Simulation summary

crystal	case	theory	remark	change in adsorption energy relative to the clean surface (positive = weaker binding) [eV]
COOH adsorbed on Ru(10-15) precovered with 1.8 acac per nm²	1.69 nm² cell, acac: acetylacetonate	rev-vdW-DF2	this method missed its lab check on clean surfaces; the clean surface's cell may differ in width	-0.42
H2O adsorbed on Mo(110) precovered with 1.1 PhMe per nm²	cell cross-section 1.75 nm^2	RPBE//rev-vdW-DF2	the same calculation in rev-vdW-DF2 missed its lab check on clean surfaces; the clean surface's cell may differ in width	0.06
Ir(MeCp)(chd) adsorbed on Ir(211) precovered with 5.5 H per nm²	1.82 nm² cell, chd: 1,3-cyclohexadiene	optB88-vdW//rev-vdW-DF2	the same calculation in rev-vdW-DF2 missed its lab check on clean surfaces; an adsorbate's ring lies on the surface, and has nearly left its metal; an adsorbed state may be short-lived	1.35
SiHCl3 on Si-terminated Mo3Si(110) with 8.9 C atoms per nm² preadsorbed	cell cross-section 1.35 nm^2	rev-vdW-DF2	this method missed its lab check on clean surfaces; the surface itself rearranges; may include a further rebuilding of the surface; it binds differently on the clean surface	0.00